A H interstitial in alpha-quartz silicon dioxide in P3₂21, trigonal (charge -1, C1 symmetry, local vibrational mode: the 3rd highest of 3, in a phonon gap) was studied in HSE06 at r2SCAN's lattice (remark: its lab check passed, but had no case like this), where its harmonic wavenumber equals 1004 cm-1.

The band of the antisymmetric deformation of CH3 bonded to N (the lower in wavenumber of 2 such; 2 modes per cell) at the reacting site after the step Hf(NMe2)4 → Hf(NMe2)3* + NMe2* on adsorbate-free Ru(0001) (1.0 nm² cell) was studied in rev-vdW-DF2 (remark: such values missed their lab check in r2SCAN+rVV10; the product may have lower forms), where its harmonic wavenumber (intensity-weighted mean) equals 1347 cm-1.

Within HSE06 at r2SCAN's lattice, a complex of a F interstitial and a H interstitial in monoclinic zirconium dioxide (charge 0, C1 symmetry, local vibrational mode: the highest of 2, mainly a stretch of O-H) (remark: the structure may be metastable in r2SCAN) is found to have a harmonic wavenumber of 3670 cm-1.

The band of the rock of NH3 bonded to Al (6 modes per cell) on AlN(0001) with 0.75 ML NH₂ and 0.25 ML NH₃ on the top-layer Al atoms (1.0 nm² cell) was studied in r2SCAN+rVV10 (remark: the slab has an unscreened polarization field), where its harmonic wavenumber (intensity-weighted mean) equals 894 cm-1 and its harmonic wavenumber with D in place of H equals 686 cm-1.

Within r2SCAN+rVV10, a loss peak (mostly the Si-H stretch of SiH bonded to three Si) in the infrared difference spectrum (after less before, reacting groups only, field normal to the surface, 20 cm-1 line width) of the step Si-H* + SiMe3(NMe2) → Si-SiMe3* + HNMe2 on Si(111), with one H on each top Si atom (1.2 nm² cell) (remark: the product may have lower forms) is found to have a harmonic wavenumber of 2151 cm-1.

Within rev-vdW-DF2, the band of the symmetric C-H stretch of CH2 bonded to C and N (2 modes per cell) at the reacting site after the step Ge-H* + Hf(NEtMe)4 → Ge-Hf(NEtMe)3* + HNEtMe on H-terminated Ge(100)-(2×1) (one H per dimer atom) (1.3 nm² cell) (remark: the product may have lower forms) is found to have a harmonic wavenumber (intensity-weighted mean) of 2844 cm-1.

The band of the Hf-Cl stretch of Cl bonded to Hf (the higher in wavenumber of 2 such; one mode per cell) at the reacting site after the step HfCl4 → HfCl3* + Cl* on bare GaAs(110) (1.4 nm² cell) was studied in rev-vdW-DF2 (remark: the product may have lower forms), where its harmonic wavenumber equals 397 cm-1.

Within HSE06 at r2SCAN's lattice, a vacancy of O next to interstitial H in θ-Al2O3 in C2/m (charge -1, at a 3-fold site of O, Cs symmetry, local vibrational mode: the 2nd highest of 3) is found to have a harmonic wavenumber of 1684 cm-1.

C on S's site next to Cl on S's site in 2H-MoS2 in P63/mmc (2H polytype, at the measured lattice, charge -1, C3v symmetry, local vibrational mode: the highest of 2, 2-fold degenerate) was studied in HSE06, where its harmonic wavenumber equals 651 cm-1.

Within PBEsol at r2SCAN's lattice, a complex of N on the O site and an In monovacancy in monoclinic InGaZnO₄ (IGZO) in P2/m, monoclinic (Ga and Zn ordered in rows, charge +4, C1 symmetry, local vibrational mode: the highest of 5) (remark: its lab check passed, but had no case like this; the structure may be metastable in r2SCAN) is found to have a harmonic wavenumber of 1485 cm-1.

Within HSE06 at r2SCAN's lattice, a H interstitial in zincblende zinc(II) selenide (charge +1, C3v symmetry, local vibrational mode: the 2nd highest of 2, a bend or wag of H across its bond to Se, 2-fold degenerate) is found to have a harmonic wavenumber (64-site cell, one k-point) of 383 cm-1.

C on N's site next to C on Si's site in β-Si3N4 in P63/m (charge 0, Cs symmetry, local vibrational mode: the 2nd highest of 3, mainly a stretch of N-C, in a phonon gap) was studied in RPBE at r2SCAN's lattice (remark: its lab check passed, but had no case like this; may lie within the host's longitudinal optical band), where its harmonic wavenumber equals 775 cm-1.